Computed values

Crystal	Symmetry	Case	Method	Δz above the unrelaxed top layer of the terrace [Å]	d_min(H-Ru) [Å]
ruthenium	P6_3/mmc	atomic H_ads on the (0001) face, H at a mid-terrace hcp site, coordinated to 3 terrace Ru atoms, one H every 8.1 Å along the step direction, B-type step (close-packed, triangular microfacet), unreconstructed stepped (01-19) surface with alternating A/B steps and terraces averaging 10.5 Å wide	PBEsol	1.02	1.88